First-principles data

HfSnSSe3, free-standing 2D crystal; HSE06; calculated band gap: 0.53 eV